With HSE06, we obtain for ZrTaMo2 in Fm-3m a formation enthalpy of -0.01 eV/atom.
With HLE17, we obtain for Al₂MgBa₂As₄ in C2/m a reciprocal of the direction-averaged inverse hole effective mass of 0.603 mₑ.
Calculations on LiSrAs in P63/mmc with DD-RSH-CAM yield an E_onset (α = 10 μm⁻¹) of 2.777 eV, a reflectance at 589 nm of 28.39 %, a n(589 nm) of 3.274, an extinction coefficient at 589 nm of 0.139, a n(193 nm) of 1.749 and an extinction coefficient at 193 nm of 1.895.
Calculations on Na₃KC₄N₄ in Pm with r2SCAN+D4 yield an average high-frequency dielectric constant of 1.635 and a mean long-wavelength refractive index of 1.279.